First-principles data

compound  symmetry  case  method  remark  result
AlN  -  Li_{Al}–S_{N}, charge 0, spin 1/2, about Cs symmetry, nucleus: Al with 4 N at 1.87 to 1.90 Å, 1.9 Å from the atom with the most spin, mean of 2 alike  r²SCAN on HSE06 geometries  the isotropic part lacks core polarization  ²⁷Al isotropic hyperfine coupling constant -26.5 MHz; ²⁷Al dipolar hyperfine coupling b (A∥ = a_iso + 2b) 0.90 MHz
Eu-doped, O-deficient tetragonal ZrO2 (P42/nmc) with Eu on 6.25% of cation sites and compensating vacancies on 1.56% of O sites  -  zero external stress, random alloy modelled by one Zr30Eu2O63 SQS  r²SCAN+rVV10  this method missed its lab check  average clamped static dielectric constant 41.8; minimum principal static dielectric constant (clamped, constant strain) 21.3; median principal value of the static relative permittivity tensor, constant strain 51.6; largest principal static dielectric constant at fixed strain 52.6
amorphous Ga-Zn-O with Ga:Zn = 1:2  -  O atom (neighbours Ga at 1.84 Å (which has 4 O), Zn at 1.89 Å (4 O), Ga at 1.90 Å (4 O); 2.04 Å from the defect) at an O vacancy (charge +2; the missing O was bonded to 1 Ga and 2 Zn; nearest metals Zn at 1.9 Å, Ga at 2.2 Å, Zn at 2.6 Å, Ga at 3.2 Å and Ga at 3.9 Å), 1 eV broadening applied, energy calibrant: measured ZnO peak  r²SCAN with a full core hole  not checked against measurements; a learned potential made the glass; includes a lasting rearrangement of the glass  peak photoabsorption cross section in the single-peaked O K-edge spectrum 1.18 Mb
cubic Rh  Fm-3m, No. 225  step along [001] on the (110) surface, single-layer height, without reconstruction  r²SCAN+rVV10 on rescaled PBEsol geometries  not checked against measurements; run without spin, though a magnetic state lies lower; not converged with the slab's thickness or the k-mesh; not resolved from the numerical error  step-step interaction coefficient A (energy per unit length A/w², terrace width w) 104 meV Å
clean, distorted cubic TaN(100) surface  -  adsorbed atomic F, adsorption density 0.65 nm⁻²  r²SCAN on r²SCAN+rVV10 geometries  the thin slab distorts; the surface is metastable, as it has a lower form  work function after adsorption 3.55 eV
orthorhombic ZrSi2  Cmcm, No. 63  randomly placed C atoms on Si sites, concentration 9% on the silicon sublattice, 5.9 per 100 sites overall  DFT (PBEsol)  -  r.m.s. atomic displacement √⟨u²⟩ relative to the lattice sites 0.18 Å; largest principal strain against the equal-volume perfect lattice in any cell, good to 2 points 1.0 %
amorphous Ga-Zn-O with Ga:Zn = 2:1  -  O atom (bonded to 1 Ga and 3 Zn; 3.70 Å from the defect) at an O vacancy (charge 0; the missing O was bonded to 2 Ga and 1 Zn; nearest metals Ga at 1.7 Å, Zn at 1.7 Å, Ga at 2.4 Å, Ga at 3.2 Å and Ga at 3.5 Å)  LAK on r²SCAN geometries  such values missed their lab check; a learned potential made the glass  ¹⁷O QCC (C_Q) -1.76 MHz
monoclinic Ga2O3  -  Li_{Ga}–Ti_{Ga}, charge +2, spin 3/2, on the Ga site with 4 O at a mean 1.84 Å and the Ga site with 6 O at a mean 2.00 Å, about Cs symmetry, nucleus: Ga with 6 O at 1.93 to 2.05 Å, 2.03 Å from the atom with the most spin, mean of 2 alike  HSE06 hybrid DFT  the ground state is unsure  ⁶⁹Ga quadrupolar coupling constant CQ 13.1 MHz; η_EFG 0.66; atomic spin population (Voronoi partitioning) -0.007 electrons; atomic s spin population ρs (PAW sphere) -0.004 electrons; atomic p spin population ρp (PAW sphere) -0.007 electrons
cubic AlSb  F-43m, No. 216  N on Sb's site at the intrinsic stacking fault on (111), q = 0  PBEsol on rescaled r²SCAN geometries (VASP)  not checked against measurements  segregation energy at the site closest to the fault plane (negative = bound) -0.005 eV; segregation energy E_seg on the site near the fault with the lowest r2SCAN energy, which this method does not place lowest, negative when bound 0.008 eV
amorphous InGaZnO_x (In/Ga/Zn molar ratio 2/1/2)  -  O atom (bonded to 1 In and 3 Zn; 2.88 Å from the defect) at interstitial H (charge +1; as a hydroxyl; nearest metals Zn at 2.5 Å, Ga at 2.5 Å, Zn at 2.5 Å, In at 2.7 Å and In at 2.7 Å)  LAK on r²SCAN geometries  such values missed their lab check; a learned potential made the glass; includes a lasting rearrangement of the glass  ¹⁷O QCC (C_Q) -2.19 MHz
amorphous In-Zn oxide (In:Zn = 2:1)  -  O atom (neighbours Zn at 2.06 Å (which has 4 O), In at 2.14 Å (3 O), In at 2.18 Å (6 O), In at 2.22 Å (6 O); 2.82 Å from the defect) at an O vacancy holding one H (charge -1; as H on metal; the missing O was bonded to 3 In; nearest metals In at 1.8 Å, In at 2.1 Å, In at 2.7 Å, In at 3.5 Å and In at 3.6 Å)  r²SCAN ΔSCF  not checked against measurements; a learned potential made the glass; it may ionize in a larger cell; metals trap two of the electrons, and in HSE06 such forms are almost never as stable as charge +1; without the cell's charged background, about 0.2 eV higher per unit of positive charge  ΔBE(O 1s) relative to the O mean in the defect-free film -0.02 eV
α-quartz SiO2(0001) slab terminated with 9.7 fluorine atoms per nm²  -  etch step (*O)SiF3 + H2O(g) → *OH + SiF3(OH)(g) (H2O breaking the last Si-O back bond; once the site has reacted with 1 HF), 1.44 nm² slab model  RPBE//r²SCAN+rVV10  r2SCAN+rVV10 missed its lab check on barriers  Ea (from the adsorbed state) 1.37 eV; E(TS) − E(separated reactants) 1.38 eV; Ea,rev (from adsorbed products) 1.60 eV
alpha-Al2O3  R-3c, No. 167  Pd_{Al}, charge 0, spin 1/2, about C1 symmetry, nucleus: O with 3 Al at 1.83 to 1.97 Å and 1 Pd at 1.98 Å, 1.98 Å from the atom with the most spin  PBEsol on HSE06 geometries  -  ¹⁷O hyperfine coupling (Axx + Ayy + Azz)/3 -12.9 MHz; axial component of the ¹⁷O hyperfine tensor, (A∥ − A_iso)/2 -3.80 MHz; CQ(¹⁷O) -4.77 MHz; atomic spin population (Voronoi partitioning) 0.019 electrons
clean Ir(111) surface  -  band of the C-H stretch of CH bonded to two C and Ru (the lower in wavenumber of 2 such; one mode per cell) at the reacting site after the step Ru(EtCp)2 → C14H17Ru* + H* (Ru(EtCp)2 dissociates at a C-H bond of an ethyl's CH3), A_cell = 1.0 nm²  r²SCAN+rVV10  the product may have lower forms  mean bond length ⟨r⟩ of the stretching bonds 1.084 Å; Cartesian force constant of the bonded pair projected onto the bond axis 32.8 eV/Å²
β-Si3N4  -  Mg_{Si}–H_{i}, global-minimum configuration found for each charge state  DD-r²SCAN  not checked against measurements  charge-state -1 relaxation volume, Fermi level pinned to the valence band edge 10.6 Å3; relaxation volume ΔV_rel of the -1 charge state, Fermi energy at the conduction band edge 8.4 Å3; dE_f/dε_∥ ((001) biaxial strain, tension positive, charge state -1, EF = E_VBM) -235 meV/%; strain derivative of the defect formation energy for uniaxial stress along [100] (tensile strain positive), charge state -1, EF at the VBM, minimum over defect orientations -101 meV/%; max ∂E_form/∂ε for [100] uniaxial stress, tension positive, maximum taken over orientations, charge state q = -1, εF = VBM -18 meV/%
O vacancy close to the Ge(001)/Al2O3 interface  -  6.0 Å into the amorphous Al2O3 from interface 1, the upper (001) face of Ge against Al2O3, total charge +1, reaction: H in the O vacancy → the vacancy + H on a nearby anion  HISS  one path at one site in one model; an end point may not be fully relaxed; the path dips below its start; the path dips below its end; not checked against measurements  total-energy change from initial to final state 2.18 eV
SiH2Cl2 on the N(CH3)2-modified NbSi2(10-12) slab (silicon termination, initial N(CH3)2 surface density 3.9 per nm²)  -  lateral cell area: 1.53 nm²  r²SCAN+rVV10//rev-vdW-DF2  a rough estimate, and no saddle; the path's top lies elsewhere  energy required to push the molecule through the adsorbed layer, relative to the gas 0.21 eV
C dangling bond with three Si back bonds near the interface of SiO2 on 4H-SiC{0001} polar faces  -  0.8 Å into the 4H-SiC from interface 2, the C face, (000-1), of 4H-SiC against SiO2, total charge -1, reaction: C-H + H in a bond of the channel → bare C + H2  HISS  one path at one site in one model; the bonds that change differ from those named; more than one step, with one saddle converged; only one step of a longer route, starting from an intermediate; the bond breaks after this top; the same calculation in HSE06 missed its lab check  energy of the transition state relative to the neutral dangling bond alone, H2 in the gas and an electron at the conduction edge of 4H-SiC 0.98 eV
m-ZrO2  -  Al_{Zr}–Ga_{Zr}, charge -2, atom: O with 1 Al at 1.92 Å and 2 Zr at 2.13 to 2.17 Å, 1.9 Å from the defect  PBEsol ΔSCF on r²SCAN geometries  such values missed their lab check  oxygen 1s core-electron binding energy minus its value at the same site in the defect-free lattice -0.87 eV; O 1s binding energy minus its site-averaged value in the defect-free lattice -0.65 eV
polar orthorhombic (Pca21) Hf0.5Zr0.5O2 with La on 6.25% of the cation sites and Cl on 3.12% of the anion sites  -  zero external stress, random alloy modelled by one Hf15Zr15La2O62Cl2 SQS  HSE06 hybrid DFT  not checked against measurements  lattice parameter a 5.324 Å; lattice constant b 5.112 Å; unit-cell parameter c 5.135 Å
Co2Si  Pnma  randomly placed Si atoms on Co sites, 12.0 per 100 lattice sites, or 18% of the Co sites, begun with parallel moments, atoms at rest, averaged over directions  LDA + Kubo-Greenwood on PBEsol geometries  may be somewhat high, as the method gives the perfect crystal a resistivity too; the host has few or slow carriers, so it may be off severalfold; any ferromagnetism of this host is weak, and may not be real; a cell changed shape, which a film might not allow  ρ0↑ (↑ = spin parallel to the starting moments) 400 μΩ-cm; spin-resolved residual resistivity for spin opposite to the starting magnetization 400 μΩ-cm
single Ta adatom at an A step (with a square microfacet) of Pt(111)  -  -  r²SCAN+rVV10  this method missed its lab check on metal adatoms; the adatom is metastable, as it's lower once it enters or rearranges the surface; the slab's magnetism may be an artefact  E_ads at the step foot (vs. free atom, negative = bound) -9.852 eV
breakup of surface-bound CH3CCHCCH into an adsorbed CH2CCHCCH fragment and one hydrogen adatom on the scandium/silicon-terminated (010) face of ScSi (c the shortest axis, b the longest)  -  -  optB88-vdW//rev-vdW-DF2  the same calculation in rev-vdW-DF2 missed its lab check  transition-state energy relative to the adsorbed reactant 0.80 eV
gas-phase dissociative electron attachment e⁻ + Al(CH2Ph)Cl2 → Al(CH2Ph)Cl⁻ + Cl  -  -  CCSD(T)//ωB97X-D3(BJ)  not checked against measurements  thermochemical threshold at 0 K 3.18 eV